crystal & space group & case & method & calculated bandgap energy [eV] & lab value \\
\hline
Hf$_{3}$ZrIn$_{3}$ & P6$_{3}$/m & (0001) surface plane, 12.5 Å film & HISS & 0.00 & - \\
CoPt & P-3m1 & - & r2SCAN & 0.00 & CoPt (P4/mmm): band gap 0 eV (metallic, no gap) \\
Nb$_{5}$Pd$_{4}$Au & P4/mmm & (101) surface plane, 11.1 Å film & HSE06 & 0.00 & - \\
SrAu$_{2}$SnSe$_{3}$S & P1 & - & BLYP & 0.74 & - \\
PtPd$_{5}$ & C2/m & (010) surface plane, 12.4 Å film & optB86b-vdW & 0.00 & - \\
LuAgSn & - & thin (10-10)-oriented layer, about 8 Å thick & HSE06 & 0.00 & - \\
YCuPb & - & thin (10-10)-oriented layer, about 8 Å thick, with Ag for the outermost Cu & HSE06 & 0.00 & - \\
SnGe$_{7}$C$_{2}$ & I-4m2 & (100) surface plane, 5.6 Å film & HSE06 & 0.00 & - \\
BaSrBi & P4/nmm & - & LDA & 0.00 & - \\
Mg$_{3}$V$_{2}$O$_{8}$ & R-3m & (0001) surface plane, 4.6 Å film & HSE06 & 1.56 & bulk Mg3V2O8 (Cmce): optical gap 3.85 eV (fundamental absorption boundary, optical absorption) \\
Rb2K2Ag2AsP & Pm & - & HSE06 & 1.82 & - \\
Fe$_{2}$Pd$_{3}$Ni & - & thin (100)-oriented layer, about 12 Å thick ({112} on the underlying tetragonal axes), with Mn for the outermost Fe & HSE06 & 0.00 & - \\
RhPd$_{5}$ & P4/mmm & (101) surface plane, 8.0 Å film & r²SCAN+SOC & 0.00 & - \\
LaPTe & Pnma & (010) surface plane, 4.0 Å film & r²SCAN+D4 & 0.80 & - \\
Ba$_{4}$PtP & C2/c & (001) surface plane, 12.7 Å film & HSE06 & 0.00 & - \\
Y$_{5}$CuGa$_{4}$ & P4/mmm & (101) surface plane, 3.4 Å film & HSE06 & 0.00 & - \\
TiPd & P4/mmm & (110) surface, 9.9 Å film & HSE06 & 0.00 & - \\
Rh$_{5}$Ni & P4/mmm & (110) surface plane, 5.7 Å film & HSE06 & 0.00 & - \\
MgHgZn$_{2}$S$_{4}$ & R3m & - & HSE06 & 2.00 & - \\
K$_{2}$CuCoH$_{6}$ & - & thin (11-20)-oriented layer, about 11 Å thick (on the ordered crystal's own axes), with Cl for the outermost H & r2SCAN & 0.76 & - \\
Mg$_{2}$CdO$_{3}$ & P2/m & - & DD-r²SCANH & 4.21 & - \\
Tl$_{2}$HgGeTe$_{4}$ & I-42m & (100) surface plane, 12.5 Å film & HISS & 1.27 & - \\
IrAlO$_{4}$ & Cmmm & - & OFR2 & 0.00 & - \\
Mg$_{5}$Zn & R32 & - & MS1 & 0.00 & - \\
Hf$_{3}$Pd$_{5}$ & P4/mmm & (110) surface plane, 7.2 Å film & HSE06 & 0.00 & - \\
TiPd$_{2}$Sn & - & thin (100)-oriented layer, about 8 Å thick ({110} on the underlying tetragonal axes), with Rh for the outermost Pd & HSE06 & 0.00 & - \\
(010) monoclinic CdCu₂GeSSe₃ surface & Cm, monoclinic & 8.0 Å film & HSE06 & 1.97 & - \\
ScMnGe & P-62m & (10-10) surface plane, 22.6 Å film & HSE06 & 0.00 & - \\
YCu$_{4}$Zn$_{2}$ & I4/mmm & (100) surface plane, 15.9 Å film & r²SCAN+SOC & 0.00 & - \\
La$_{2}$Ni$_{3}$Pd$_{4}$ & Fmmm & - & HSE06 & 0.00 & - \\
AgAl$_{6}$ & R-3m & - & r2SCAN & 0.00 & - \\
TiSnSb & Fddd & (010) surface plane, 12.1 Å film & HSE12 & 0.00 & - \\